First-principles data

At the DFT (PBE) level, SnMoO4F2 in #47 shows a longest F bond length in the first coordination shell of 2.071 angstrom.
At the DFT (PBE) level, La2Y2N3F3 in #6 (+0.8% uniaxial strain along [001]) shows a longest F bond length in the first coordination shell of 3.154 angstrom and an average transverse strain of -0.318 %.